DFT results

## 4H-NdScO₃, space group P31c, zero stress
r2SCAN+rVV10 results
remark: not checked against measurements; the 4H hexagonal cell's phonons weren't tested
average Nd bond length: 2.405 Å
effective number of nearest neighbors around Nd: 5.7
average Sc bond length: 2.099 Å
effective number of nearest neighbors around Sc: 5.8

## perovskite polymorph of NdInO₃, fully relaxed, space group Pnma
r2SCAN+rVV10 results
remark: not checked against measurements
average Nd bond length: 2.443 Å
shortest Nd–X bond (X = any bonded atom): 2.328 Å
effective number of nearest neighbors around Nd: 6.1
largest Nd displacement magnitude u_max from ideal positions: 0.39 Å
average In bond length: 2.161 Å
shortest In–X bond (X = any bonded atom): 2.148 Å